{"formula": "monoclinic BrCdClFK", "sg": "Pm", "xc": "GGA-PBEsol", "remark": "doubtful", "harmonic average of the effective mass of holes over crystal directions [m₀]": 1.167}
{"formula": "triclinic PS4Sr", "sg": "P-1", "case": "(010) slab, 12.7 Å film", "xc": "r²SCAN", "surface energy [J/m2]": 0.19}
{"formula": "triclinic BaCu8P4", "sg": "P-1", "case": "Zn_Cu (11-fold site), 1 in 16", "xc": "GGA-PBEsol", "density of states N(E) averaged over approximately E_F ± 0.4 eV [states/eV per atom]": 0.277}
{"formula": "orthorhombic Al2CuO4", "sg": "Fddd", "case": "Ge_Cu, 1 in 4", "xc": "GGA-PBEsol", "a-axis length [Å]": 8.080, "b-axis length [Å]": 8.080, "c-axis lattice parameter [Å]": 8.152, "mean distance between the dopant and its 4 nearest neighbours [Å]": 1.805, "ΔV_atom/V_atom [%]": 0.917}
{"formula": "tetragonal Ge2Pd2Th", "sg": "I4/mmm", "xc": "GGA-PBEsol", "enthalpy of formation [eV atom⁻¹]": -0.86}
{"formula": "monoclinic AuCoHf2", "sg": "P21/m", "xc": "vdW-DF", "computed electronic band gap [eV]": 0.00}
{"formula": "Sr3Ni3Ga4", "sg": "R3m", "xc": "GGA-PBEsol", "remark": "doubtful: the average over energy may be far from the value at the Fermi level itself, and can even change the other way", "density of states N(E) averaged over approximately E_F ± 0.4 eV [states/eV per atom]": 0.516}
{"formula": "zinc-blende AsIn", "case": "Mn_In, 25% Mn", "xc": "r²SCAN", "total magnetic moment per cell [Bohr magnetons]": 4, "largest atomic spin magnetic moment [Bohr magnetons]": 4.042}